## InGaTe (P3m1), (01-11) surface
DFT-r2SCAN results
γ_surf: 0.24 J/m2

## potassium copper zirconium sulfide KCuZrS3 (No. 63), (010) surface
DFT-r2SCAN results
γ_surf: 0.33 J/m2

## Cu15Sn4 intermetallic (No. 220), (110) surface
DFT-r2SCAN results
remark: perhaps lowered by a distortion
γ_surf: 1.19 J/m2

## zinc tin bismuth antimonide ZnSnBiSb (No. 160), (0001) surface
r2SCAN+rVV10 results
γ_surf: 0.39 J/m2

## Zr6Rh7Al16 (Fm-3m), (211) surface
DFT-r2SCAN results
γ_surf: 2.02 J/m2

## (011) orthorhombic BaZn2As2 surface
r2SCAN+rVV10 results
γ_surf: 0.86 J/m2

## Fe11Ru5 intermetallic (No. 123), (110) surface
DFT-r2SCAN results
γ_surf: 2.56 J/m2

## hafnium zirconium oxide Hf3Zr6O (No. 36), (110) surface
DFT-r2SCAN results
γ_surf: 1.94 J/m2

## rhodium cadmium arsenide RhCd12As23 (No. 1), (010) surface
r2SCAN+rVV10 results
remark: perhaps lowered by a distortion
γ_surf: 0.65 J/m2

## (001) As1 In2 Se1 surface (No. 123)
DFT-r2SCAN results
γ_surf: 0.37 J/m2

## (0001) L11 PdPt surface (No. 166)
DFT-r2SCAN results
γ_surf: 1.61 J/m2

## (211) IGZO surface (No. 74)
DFT-r2SCAN results
remark: may be polar
γ_surf: 1.28 J/m2

## hafnium nitride Hf3N2 (No. 71), (011) surface
DFT-r2SCAN results
γ_surf: 2.13 J/m2

## (10-11) Nb2AlC MAX phase surface
DFT-PBEsol results
γ_surf: 2.56 J/m2

## (110) Ag2 Ge1 Te4 Zn1 surface (No. 82)
DFT-r2SCAN results
γ_surf: 0.42 J/m2

## (101) magnesium indate surface (No. 74)
DFT-r2SCAN results
γ_surf: 1.65 J/m2

## Sr3Rh4Sn4 (I-43m), (100) surface
DFT-r2SCAN results
γ_surf: 1.15 J/m2

## Zr5Sn2C3 (R-3m), (0001) surface
DFT-PBEsol results
γ_surf: 1.98 J/m2

## (111) monoclinic lanthanum nickel manganese oxide surface
DFT-r2SCAN results
γ_surf: 1.35 J/m2

## (102) Bi1 Sb3 Se6 surface (No. 11)
r2SCAN+rVV10 results
γ_surf: 0.30 J/m2

## (111) C15 YFe2 surface
r2SCAN+rVV10 results
γ_surf: 1.71 J/m2

## MnFeAl4 intermetallic (No. 65), (010) surface
DFT-r2SCAN results
γ_surf: 1.51 J/m2

## copper palladium sulfide CuPdS2 (No. 131), (100) surface
DFT-r2SCAN results
γ_surf: 0.60 J/m2

## cobalt nickel germanide CoNi3Ge4 (No. 6), (001) surface, no spin
DFT-PBEsol results
γ_surf: 1.68 J/m2